r2SCAN+rVV10 gives HBr on GaN(0001) with 75% of the top-layer Ga atoms bonded to H (undissociated, 0.95 molecules/nm²) (remark: the slab has an unscreened polarization field; at best metastable, as a reacted form is lower in r2SCAN+rVV10) a smallest interatomic distance between non-bonded adsorbate H and surface H atoms of 1.76 Å and a largest Br-H bond length change upon adsorption of 0.013 Å.